Calculated properties

[r2SCAN+D3(BJ)] LaLuY2O6 (Pm, No. 6) (remark: doubtful: it includes the strain energy of another functional's geometry): alloy formation enthalpy from the P2/m parent compounds LaYO3 and LuYO3 = 4.418 meV atom⁻¹